DFT results

transition-state theory on optB88-vdW//r2SCAN+rVV10 gives the reaction HfCp2Cl2 → C10H9Cl2Hf* + H* (by C-H scission; HfCp2Cl2 = dichlorobis(cyclopentadienyl)hafnium) at a full inhibitor layer of acetic acid (bound by AcOH → C2H3O2* + ½ H2; 7.4 per nm²), less one molecule per cell, on clean W(110) surface (A = 1.48 nm², P = 10 Pa) (remark: not checked against measurements; from a constrained structure, not a true saddle; the final products' energy is unknown; with estimated vibrations) a log10 of the net turnover frequency in s⁻¹ at 150 °C, neglecting competing reactions of -47.8, a log10 of the net turnover frequency in s⁻¹ at 250 °C, neglecting competing reactions of -39.0 and a log10 of the net turnover frequency in s⁻¹ at 350 °C, neglecting competing reactions of -33.0.